[harmonic phonons (r²SCAN+U, with PBEsol+U's Born charges)] Fe₃Al₂Si₃O₁₂ garnet, element: Fe: root-mean-square displacement of Fe along one axis at 0 K by r2SCAN+U = 0.0461 Å, root-mean-square displacement of Fe along one axis at 298 K by r2SCAN+U = 0.086 Å
[Boltzmann equation in PET-MAD, on a structure that the potential relaxed and DFT didn't] silver antimonate (AgSbO₃) [F4̄3m], temperature: 300: share of the lattice thermal conductivity that is tunnelling between modes at 300 K by the Boltzmann equation in a learned potential = 40.00 %, share of the heat-carrying phonons' scattering that is by four-phonon collisions at 300 K by the Boltzmann equation in a learned potential = 16.1 %, free path beyond which half of the heat is carried at 300 K by the Boltzmann equation in a learned potential = 1.7 nm, lattice thermal conductivity along a at 300 K by the Boltzmann equation in a learned potential = 1.70 W/(m K), lattice thermal conductivity along b at 300 K by the Boltzmann equation in a learned potential = 1.70 W/(m K), lattice thermal conductivity along c at 300 K by the Boltzmann equation in a learned potential = 1.70 W/(m K)
[DFT (r2SCAN)] Ca₃Pd₂O₆ (111̄) surface [C2/c]: surface energy = 0.9 J/m2
[DFT (r2SCAN)] V₁₂Co₂GaSi [Fm3̄]: density = 6.77 g/cm³, energy above competing phases = 25 meV/atom, cohesive energy = 4.82 eV/atom, states at Fermi level = 0.99 per eV per atom